{"formula": "La-Co-Ga compound La2Co3Ga", "sg": "Fmmm, no. 69", "xc": "DFT (r2SCAN)", "net magnetization [μB per atom]": 0.00}
{"formula": "Ca5Cu6O12", "sg": "P2/c", "xc": "DFT (r2SCAN)", "net magnetization [μB per atom]": 0.00}
{"formula": "Ce2TeF4", "sg": "R-3m", "xc": "r2SCAN+U", "net magnetization [μB per atom]": 0.00}
{"formula": "V-Mn-Al compound VMn6Al5", "sg": "Immm, no. 71", "xc": "DFT (r2SCAN)", "net magnetization [μB per atom]": 1.46}
{"formula": "Na2RuTeO6", "sg": "R3, no. 146", "xc": "DFT (r2SCAN)", "net magnetization [μB per atom]": 0.20}
{"formula": "Li2CaUSe4 (lithium calcium uranium selenide)", "sg": "P2/m, no. 10", "xc": "DFT (r2SCAN)", "net magnetization [μB per atom]": 0.00}
{"formula": "U2Mn3Si5 (uranium manganese silicide)", "sg": "P4/mnc, no. 128", "xc": "DFT (r2SCAN)", "net magnetization [μB per atom]": 0.00}
{"formula": "La12Co6Te (lanthanum cobalt telluride)", "sg": "Im-3, no. 204", "xc": "DFT (r2SCAN)", "net magnetization [μB per atom]": 0.03}
{"formula": "La5Ti5O17", "sg": "Pnnm", "xc": "r2SCAN+U", "net magnetization [μB per atom]": 0.04}
{"formula": "CaMnO2 (calcium manganese oxide)", "sg": "P2_1/m, no. 11", "xc": "r2SCAN+U", "net magnetization [μB per atom]": 0.00}
{"formula": "BaU4O10 (barium uranium oxide)", "sg": "I4/mmm, no. 139", "xc": "r2SCAN+U", "net magnetization [μB per atom]": 0.40}
{"formula": "AgMn2GeTe4", "sg": "I-42m, no. 121", "xc": "r2SCAN+rVV10", "net magnetization [μB per atom]": 1.13}